| formula | symmetry | system | theory | remark | result |
|---|---|---|---|---|---|
| orthorhombic AgAu | Pmma, orthorhombic | (001)-oriented surface, 15.0 Å thin film | SevenNet-l3i5 (machine-learned potential) | - | surface energy σ 0.64 J m-2 |
| hexagonal ordered Ba0.5Ca0.5As | P-6m2, hexagonal | germanium-on-arsenic substitution, sublattice concentration 1/16 | r²SCAN | - | lattice parameter along the a axis 4.776 Å; unit-cell edge length c 6.431 Å; d_avg (doped site to nearest atom) 2.483 Å; ΔV_atom/V_atom 0.445 % |
| monoclinic SnZnPSb | Cc, monoclinic | (010)-oriented surface, 8.4 Å thin film | PBEsol | - | surface energy σ 0.61 J m-2 |
| trigonal SnPbMgSe3 | P3m1, trigonal | (11-20)-oriented surface, 8.3 Å thin film | PBEsol | - | IP 4.77 eV |
| tetragonal manganese(II) sulfide (MnS) | I-4m2, tetragonal | iron-on-manganese substitution, sublattice concentration 1/16 | HSE06 | - | theoretical ε(lowest unoccupied) − ε(highest occupied) 3.212 eV; total spin moment m_s of the cell 1 Bohr magnetons; maximum site-projected spin moment 4.440 Bohr magnetons |
| orthorhombic ordered Ga0.875Al0.125Sb | Pmm2, orthorhombic | neutral aluminum-on-gallium antisite (site 2 of 5), supercell size: 32 atoms, reference: pure elements | mBEEF | doubtful: it includes the strain energy of another functional's geometry | defect formation enthalpy ΔH_f -0.17 eV |
| rhombohedral PbMgS2 | R-3m, rhombohedral | (11-20)-oriented surface, 7.8 Å thin film | HSE06 | - | surface energy σ 0.34 J m-2 |
| monoclinic Sn2Mg2GeO8 | C2, monoclinic | - | HSE06 | doubtful | orientationally averaged effective hole mass (harmonic average) 2.616 m0 |
| rhombohedral Pt3MnO8 | R-3m, rhombohedral | sheet, 2-layer-thick film | LDA | not the ground state | net magnetization 0.25 μB per atom |
| tetragonal In2CoSc3 | P4/mmm, tetragonal | - | r²SCAN | - | DOS within ~0.4 eV of E_F 0.402 states/eV per atom; spin polarisation in the vicinity of the Fermi level 3.91 %; maximum site-projected spin moment 1.584 Bohr magnetons |
| rhombohedral Al2Ag2Co | R3m, rhombohedral | (11-20)-oriented surface, 8.4 Å thin film | HSE06 | - | theoretical energy band gap 0.00 eV |
| TaNbMo6 | P4/mmm | W substituting for Nb, 1 in 4 | HSE06 | doubtful: it includes the strain energy of another functional's geometry | energy of substitution 0.29 eV |
| tetragonal Cu2SrSi2 | I4/mmm, tetragonal | (100)-oriented surface, 8.3 Å thin film | HSE06 | - | DOS within ~0.2 eV of E_F 0.311 states/eV per atom |
| Sn2SSe2Te | Imm2 | - | LDA | - | DOS within ~0.4 eV of E_F 0.245 states/eV per atom |
| GaS | C2/m | - | r2SCAN+D3(BJ) | - | effective mass of electrons 0.33 m0 |
| tetragonal LaCaSe2 | P4/mmm, tetragonal | potassium-on-lanthanum substitution, 6.25% K doping | PBEsol | - | DOS within ~0.4 eV of E_F 0.361 states/eV per atom |
| α-arsenic tritelluride | C2/m, monoclinic | lead-on-tellurium substitution (site 3 of 3), sublattice concentration 1/18 | HSE06 | doubtful: it includes the strain energy of another functional's geometry | energy of substitution 0.47 eV |
| orthorhombic MnSr3N3 | Cmcm, orthorhombic | platinum-on-manganese substitution, sublattice concentration 1/4 | HSE06 | doubtful: it includes the strain energy of another functional's geometry | energy of substitution 1.93 eV |
| tetragonal InPt2Ti2 | P4/mbm, tetragonal | (100)-oriented surface, 7.4 Å thin film | PBEsol | - | DOS within ~0.2 eV of E_F 1.103 states/eV per atom |
| trigonal Sn2InTe3 | P-3m1, trigonal | (11-20)-oriented surface, 4.4 Å thin film | LDA | - | work function Φ 4.41 eV |
| orthorhombic Al4Pt5PdCa2 | Cmmm, orthorhombic | - | TPSS | doubtful: it includes the strain energy of another functional's geometry | ΔH_f -0.96 eV atom⁻¹ |
| orthorhombic NiPtIrHf | Pmmm, orthorhombic | iron-on-platinum substitution, sublattice concentration 1/8 | optPBE-vdW | - | DOS within ~0.4 eV of E_F 0.664 states/eV per atom; spin polarisation in the vicinity of the Fermi level -14.13 %; total spin moment m_s of the cell 4.992 Bohr magnetons; maximum site-projected spin moment 2.393 Bohr magnetons |
| orthorhombic HgCs2ClBr3 | Immm, orthorhombic | (100)-oriented surface, 8.2 Å thin film | BEEF-vdW | - | theoretical minimum direct band gap 1.971 eV |
| triclinic TaZr2Se5Te | P1, triclinic | neutral tantalum vacancy, supercell of 36 atoms | r2SCAN+rVV10 | - | DOS within ~0.4 eV of E_F 0.197 states/eV per atom |